Q: What does DFT (PBEsol) give for Sc2InGaO6 (R3)?
A: The lowest zone-center optical phonon frequency (negative if imaginary) is 148.7 cm^-1, the mean clamped-ion dielectric constant is 4.769, the n_∞ (orientational average) is 2.184 and the extraordinary minus ordinary refractive index is -0.058.

Q: What does GFN1-xTB (tight binding) give for rock-salt TiC (Fm-3m) (-0.75% biaxial strain in the (001) plane)?
A: The lowest zone-center optical phonon frequency (negative if imaginary) is 361.1 cm^-1.

Task: estimate the GFN1-xTB (tight binding) result for SiGe (Pmma, orthorhombic) (-2.4% [001] uniaxial strain).
Answer: lowest zone-center optical phonon frequency (negative if imaginary) 78.47 cm^-1

Task: estimate the PET-OMat-S (machine-learned potential) result for Fe3CoNi3 (Cm).
Answer: lowest zone-center optical phonon frequency (negative if imaginary) 140.5 cm^-1

Task: estimate the PET-OMat-S (machine-learned potential) result for a sheet of HfS2 (-1.5% biaxial strain in its plane).
Answer: lowest zone-center optical phonon frequency (negative if imaginary) 126.8 cm^-1

Task: estimate the DFT (PBE) result for InB2N2P (P3m1, trigonal).
Answer: lowest zone-center optical phonon frequency (negative if imaginary) 120.2 cm^-1

Task: estimate the DFT-LDA result for HgZnSe2 (P3m1) (on the lattice of HgZnS2).
Answer: lowest zone-center optical phonon frequency (negative if imaginary) -26.88 cm^-1

Q: What does PET-OMAD-S (machine-learned potential) give for Mo2W (P-3m1, trigonal)?
A: The lowest zone-center optical phonon frequency (negative if imaginary) is 173.2 cm^-1.